Computed values

[r2SCAN+rVV10] ordered ZnI1.5Br0.5 (space group No. 25): effective mass of electrons = 0.29 m0
[r2SCAN meta-GGA] clinopyroxene ZnSiO3 (space group C2/c): effective mass of electrons = 0.43 m0
[r2SCAN+rVV10] C5H3Ag2N3O5 (space group No. 14): effective mass of electrons = 39.00 m0
[r2SCAN+rVV10] BiInSn2Te5 (space group No. 36): effective mass of electrons = 0.35 m0
[r2SCAN+U+rVV10] TlMnICl2 (space group P21/m): effective mass of electrons = 1.00 m0
[r2SCAN meta-GGA] BiCuZrS4 (space group No. 74): effective mass of electrons = 0.41 m0
[r2SCAN meta-GGA] RbCdGaF6 (space group Imma): effective mass of electrons = 0.57 m0
[r2SCAN meta-GGA] nepheline (K0.25Na0.75AlSiO4): effective mass of electrons = 0.49 m0